First-principles data

rev-vdW-DF2//r2SCAN+rVV10 gives the reaction Zr(NMe2)2* + 2 F* → ZrF2(NMe2)2(g) at the added Zr atom (originally bonded to 6 F) on β-ZrF4(100) with one added ZrF4 unit (1.54 nm² cell) (remark: not checked against measurements; a state may be metastable) a desorption energy of the etch product of 1.84 eV.
r2SCAN+rVV10 gives the reaction Hf(C2H5)* + 3 Cl* → Hf vacancy + HfCl3(C2H5)(g) at a top Hf atom (originally bonded to 4 O and 3 Cl) on chlorinated monoclinic HfO2(-111), with 9.2 Cl per nm² (1.31 nm² cell) (remark: not checked against measurements; includes the strain of a crowded layer; may include a rearrangement of the surface) a desorption energy of the etch product of 1.68 eV.